Computed values

Q: What does r²SCAN give for ordered Mg<sub>0.6</sub>Zn<sub>0.4</sub>O in I4/mmm, No. 139?
A: The mode-averaged longitudinal polar-optical phonon energy is 77 meV.